Computed values

r2SCAN run on CaPtZnSi2 (I-4m2) finished: plasma frequency = 5.11 eV, RMS Fermi velocity = 7.94 ×10⁵ m/s, ρλ = 15.4 ×10⁻¹⁶ Ω m², lowest Drude plasma frequency = 5.06 eV, ħω_p (max) = 5.21 eV, ρλ product along the best axis = 14.2 ×10⁻¹⁶ Ω m²